DFT results

BaCuScTe3 (barium copper scandium telluride) (space group No. 63) was studied in r2SCAN+rVV10, where its density equals 6.00 g/cc, its signed distance to the hull of all other phases (positive above) equals -28 meV/atom and its cohesive energy Ec equals 4.38 eV atom⁻¹.

Within r²SCAN, Li2MnF5 (space group C2/c) is found to have a density of 3.25 g/cc, a signed distance to the hull of all other phases (positive above) of 0 meV/atom and a cohesive energy Ec of 4.38 eV atom⁻¹.

Within r2SCAN+D4, P8S19 (space group No. 146) is found to have a density of 1.99 g/cc and a signed distance to the hull of all other phases (positive above) of 9 meV/atom.

Within r²SCAN, Sr3CdTiN4 (strontium cadmium titanium nitride) (space group No. 129) is found to have a density of 4.98 g/cc, a signed distance to the hull of all other phases (positive above) of 36 meV/atom and a cohesive energy Ec of 4.38 eV atom⁻¹.

CeMnNi4 intermetallic (space group No. 216) was studied in r²SCAN, where its density equals 8.64 g/cc, its signed distance to the hull of all other phases (positive above) equals 6 meV/atom, its cohesive energy Ec equals 4.61 eV atom⁻¹ and its density of states at the Fermi energy equals 0.45 per eV per atom.

Within GGA-PBE, Cs2LuInBr6 (cesium lutetium indium bromide) (space group No. 14) is found to have a density of 4.16 g/cc, a signed distance to the hull of all other phases (positive above) of 0 meV/atom and a cohesive energy Ec of 3.27 eV atom⁻¹.

Within r²SCAN, HfZr2VAl3 intermetallic (space group No. 187) (spin-unpolarized) is found to have a density of 6.44 g/cc, a cohesive energy Ec of 5.03 eV atom⁻¹ and a density of states at the Fermi energy of 0.76 per eV per atom.

LaTh2H6 (lanthanum thorium hydride) (space group No. 139) was studied in r2SCAN+rVV10, where its density equals 8.04 g/cc, its cohesive energy Ec equals 4.11 eV atom⁻¹ and its density of states at the Fermi energy equals 0.201 per eV per atom.

antiperovskite AlY3C was studied in r2SCAN+rVV10, where its density equals 4.38 g/cc, its signed distance to the hull of all other phases (positive above) equals -92 meV/atom, its cohesive energy Ec equals 5.44 eV atom⁻¹ and its density of states at the Fermi energy equals 0.09 per eV per atom.

Within r²SCAN, LiCdInF6 (space group R3) is found to have a density of 4.66 g/cc and a cohesive energy Ec of 3.85 eV atom⁻¹.

Ba2BiI (barium bismuth iodide) (space group No. 166) was studied in r2SCAN+rVV10, where its density equals 5.50 g/cc, its signed distance to the hull of all other phases (positive above) equals -15 meV/atom and its cohesive energy Ec equals 3.70 eV atom⁻¹.

HfRuSb (hafnium ruthenium antimonide) (space group No. 189) was studied in r²SCAN, where its density equals 11.97 g/cc, its signed distance to the hull of all other phases (positive above) equals 165 meV/atom, its cohesive energy Ec equals 5.56 eV atom⁻¹ and its density of states at the Fermi energy equals 0.59 per eV per atom.

Tl2RaTe4 (thallium radium telluride) (space group No. 125) was studied in r²SCAN, where its density equals 6.64 g/cc and its cohesive energy Ec equals 2.80 eV atom⁻¹.

Within r²SCAN, CaCuC2O6 (space group No. 2) is found to have a density of 3.43 g/cc, a signed distance to the hull of all other phases (positive above) of 2 meV/atom and a cohesive energy Ec of 5.62 eV atom⁻¹.

HfTeSe (space group No. 156) was studied in r2SCAN+D3, where its density equals 7.60 g/cc and its signed distance to the hull of all other phases (positive above) equals 8 meV/atom.

Within GGA-PBE, SrRu2C2 (strontium ruthenium carbide) (space group No. 139) is found to have a density of 6.73 g/cc, a cohesive energy Ec of 6.05 eV atom⁻¹ and a density of states at the Fermi energy of 0.42 per eV per atom.

V4CNH2 (space group No. 13) was studied in r²SCAN, where its density equals 5.92 g/cc, its signed distance to the hull of all other phases (positive above) equals 16 meV/atom, its cohesive energy Ec equals 5.14 eV atom⁻¹ and its density of states at the Fermi energy equals 0.41 per eV per atom.

Within GGA-PBE, VNa4O4Cl (space group No. 2) is found to have a density of 2.54 g/cc, a signed distance to the hull of all other phases (positive above) of 33 meV/atom and a cohesive energy Ec of 4.44 eV atom⁻¹.

perovskite HfSrS3 was studied in r2SCAN+rVV10, where its density equals 5.23 g/cc, its signed distance to the hull of all other phases (positive above) equals 12 meV/atom and its cohesive energy Ec equals 5.68 eV atom⁻¹.

NaOH·3H2O (space group No. 173) was studied in r2SCAN+rVV10, where its density equals 1.60 g/cc and its cohesive energy Ec equals 3.57 eV atom⁻¹.

Within r2SCAN+rVV10, Bi2CdS4 (space group I-42d) is found to have a density of 6.03 g/cc, a signed distance to the hull of all other phases (positive above) of 67 meV/atom and a cohesive energy Ec of 3.16 eV atom⁻¹.

Within r²SCAN, L12 Ni3Cr is found to have a density of 8.62 g/cc, a cohesive energy Ec of 4.34 eV atom⁻¹ and a density of states at the Fermi energy of 1.03 per eV per atom.

Within r2SCAN+D4, ScSbSe3 (space group No. 160) is found to have a density of 5.23 g/cc and a signed distance to the hull of all other phases (positive above) of 43 meV/atom.

RbHgF3 (rubidium mercury fluoride) (space group No. 194) was studied in r2SCAN+rVV10, where its density equals 6.03 g/cc, its signed distance to the hull of all other phases (positive above) equals 117 meV/atom and its cohesive energy Ec equals 2.94 eV atom⁻¹.